formula, space group, functional, remark, alloy formation enthalpy from the C2/m parent compounds Na3Ag2AuC6 and Na3Cu2AuC6 [meV atom⁻¹]
monoclinic Na3CuAgAuC6, "Cm, no. 8", PBEsol+SOC, doubtful: it includes the strain energy of another functional's geometry, 0.490